DFT results

Within r2SCAN+rVV10, cubic YPd3 (110) on an orthorhombic LaLuO3 (100) substrate is found to have an interface dipole Δ of 0.87 eV. amorphous TiO2 on monolayer MoS2 was studied in r2SCAN with hybrid band edges (remark: a learned potential made the glass; this method failed its lab check), where its Ec(TiO2) - Ec(MoS2) equals 0.532 eV. Within r2SCAN+rVV10 with HSE06 band edges, the tetragonal PdSe (001)/tetragonal Cu2ZnGeSe4 (001) heterojunction (remark: this method missed its lab check) is found to have an Ev(PdSe) - Ev(Cu2ZnGeSe4) of -0.19 eV and an Ec(PdSe) - Ec(Cu2ZnGeSe4) of -0.07 eV. Within r2SCAN with spin–orbit coupling, p-type carriers in calcium-ferrite-type CaGa2O4 (Pnma, orthorhombic) is found to have a peak τ-scaled power factor σS²/τ at 600 K of 24 ×10¹⁰ W/(m K² s) and a peak τ-scaled power factor σS²/τ at 900 K of 29 ×10¹⁰ W/(m K² s). CoAuTe2 (R-3m, rhombohedral) was studied in r2SCAN meta-GGA, where its size of the Au NMR quadrupolar coupling CQ equals 540 MHz and its highest Au NQR frequency equals 270 MHz. Ge3As2Se6 (R-3m, rhombohedral) was studied in HSE06 with spin–orbit coupling, where its intrinsic Seebeck coefficient along the a axis at 300 K equals 22 uV/K, its Seebeck tensor component Scc at 300 K without doping equals -103 uV/K, its Seebeck tensor component Scc at 600 K without doping equals 173 uV/K and its Seebeck tensor component Scc at 900 K without doping equals 214 uV/K. Within r2SCAN with spin–orbit coupling, V2Co3Ni3 (Pmmm, orthorhombic) is found to have a magnetocrystalline anisotropy K of 0.098 MJ/m³ and a magnetocrystalline anisotropy energy of 0.011 meV per magnetic atom. Within r2SCAN meta-GGA, TaS2 (P63/mmc) is found to have a Weiss temperature of 158 K. Within r2SCAN+rVV10, bilayer NaB(OH)4 (remark: this method failed a lab check: normal stiffness) is found to have an interlayer normal stiffness of 122.4 GPa/nm. YCo2Sb2 (I4/mmm, tetragonal) was studied in r2SCAN with spin–orbit coupling, where its magnetocrystalline anisotropy K equals 0.15 MJ/m³, its magnetocrystalline anisotropy energy equals 0.046 meV per magnetic atom, its anisotropy field equals 1.7 T, its dimensionless magnetic hardness (κ) equals 1.96 and its BH_max limit equals 10 kJ/m³. Within r2SCAN with spin–orbit coupling, Zr2Mo3Mn (R-3m, rhombohedral) is found to have an orbital contribution to the Zr magnetic moment with spins oriented along the c axis of -0.014 μB, an orbital contribution to the Mn magnetic moment with spins oriented along the c axis of -0.015 μB, an orbital moment μL of Zr for spins parallel to the a axis of -0.009 μB and an orbital moment μL of Mn for spins parallel to the a axis of -0.006 μB. FeRh4Ir4 (I4/mmm, tetragonal) was studied in r2SCAN meta-GGA, where its principal component of the electric field gradient at the iron site equals -0.06 ×10²¹ V/m², its electric field gradient asymmetry η at the rhodium nucleus equals 0.62, its principal component of the electric field gradient at the iridium site equals -4.50 ×10²¹ V/m² and its electric field gradient asymmetry η at the iridium nucleus equals 0.29. Within r2SCAN with spin–orbit coupling, KV(SO4)2 (C2/m, monoclinic) is found to have a m_orb(V) for M ∥ [0.27 −0.07 1] of -0.037 μB and a m_orb(V) for M ∥ [−0.02 1 0.03] of -0.037 μB. YInSe2 (R-3m, rhombohedral) was studied in HSE06 with spin–orbit coupling, where its intrinsic σ/τ at 600 K equals 0.00015 ×10¹⁸ per Ω m s. WNiP2 (P63/mmc, hexagonal) was studied in r2SCAN with spin–orbit coupling (remark: The undoped crystal's own electrons and holes change the coefficient by 10 μV/K or more up to 10²¹ per cm³ at 300 K, up to 10²¹ at 600 K and up to 10²¹ at 900 K, and the second set's often at heavier doping and lower temperature too. Those values, of which some even have their sign reversed, hang on the overlap, and on giving electrons and holes the same relaxation time. r2SCAN can close a real gap. HSE06 gives these bands no gap), where its intrinsic Seebeck coefficient along the a axis at 300 K equals -7 uV/K and its Seebeck tensor component Scc at 300 K without doping equals 8 uV/K. Within r2SCAN with HSE06 band edges, the point defect Nb_W in Na3Ag3W2O6F6 (R-3, rhombohedral) (in equilibrium with the host's decomposition products) (remark: further charges may be stable) is found to have a formation energy with the Fermi level at midgap of 0.50 eV. P-type carriers in Bi2B8O15 (P-1, triclinic) was studied in HSE06 with spin–orbit coupling, where its peak τ-scaled power factor σS²/τ at 300 K equals 3.3 ×10¹⁰ W/(m K² s), its peak τ-scaled power factor σS²/τ at 600 K equals 6.1 ×10¹⁰ W/(m K² s) and its peak τ-scaled power factor σS²/τ at 900 K equals 9.0 ×10¹⁰ W/(m K² s). Within r2SCAN meta-GGA, NiAuAs2 (P-3m1) is found to have a size of the Au NMR quadrupolar coupling CQ of 224 MHz and a highest Au NQR frequency of 112 MHz. half-Heusler LiCdAs (F-43m) was studied in r2SCAN meta-GGA, where its k²_max (thickness-shear mode) equals 0.0 %, its largest thin-film piezoelectric coefficient e31,f equals 0.01 C m⁻² and its maximum piezoelectric energy-harvesting figure of merit (FOM) equals 0 GPa. ordered Sr3Ga0.5Al0.5 (I4/mmm, tetragonal) was studied in r2SCAN meta-GGA, where its DOS at the Fermi level equals 0.38 per eV per atom and its band value of the electronic specific heat coefficient equals 3.60 mJ/(mol K²). Within r2SCAN meta-GGA, InS (R3m) is found to have a polaron effective mass mp* (holes) of 0.84 m₀. Within r2SCAN meta-GGA, CaBiF6 (R-3, rhombohedral) is found to have a calculated band gap of 0.64 eV. Conduction electrons in Sn5Se7 (C2/m, monoclinic) was studied in r2SCAN with spin–orbit coupling (remark: The undoped crystal's own electrons and holes change the coefficient by 10 μV/K or more up to 10²¹ per cm³ at 300 K, up to 10²¹ at 600 K and up to 10²¹ at 900 K, and the second set's often at heavier doping and lower temperature too. Those values, of which some even have their sign reversed, hang on the overlap, and on giving electrons and holes the same relaxation time. r2SCAN can close a real gap. HSE06 gives these bands no gap), where its thermopower at 900 K for a doping level of 1e+18 cm⁻³ equals 3 uV/K, its thermopower at 900 K for a doping level of 1e+19 cm⁻³ equals 3 uV/K and its thermopower at 900 K for a doping level of 1e+20 cm⁻³ equals 0 uV/K. Within r2SCAN meta-GGA, the 193Ir Mössbauer spectrum of BaIrSbO6 (P312) is found to have a QS(Ir) of -5.42 mm/s, a principal component of the electric field gradient at the iridium site of -35.1 ×10²¹ V/m² and an electric field gradient asymmetry η at the iridium nucleus of 0.00.